According to DFT (PBEsol), tetragonal Sr2TiNbO6 (space group #87) (-3% biaxial strain in the (001) plane) has a density of states within about 0.2 eV of the Fermi level of 0.214 states/eV per atom, an energy relative to the unstrained cell of 24.43 meV/atom and a mean in-plane stress, positive in tension of -10.46 GPa.
At the r2SCAN meta-GGA level, In4ScAlN6 (space group P3m1) (at 15 GPa) shows a calculated smallest direct gap of 1.304 eV.